Calculated properties

r²SCAN gives a Ga vacancy near the SiO2/GaN(1-100) interface (6.3 Å from interface 1 on the GaN side, site with 4 N neighbors) (remark: one site in one model; shallow levels aren't counted; the defect moves or rebonds away from this site) an equilibrium trap charge state with the Fermi level at Ev of GaN of 3 e and a charge state with the lowest formation energy for EF at the CBM of GaN of -3 e.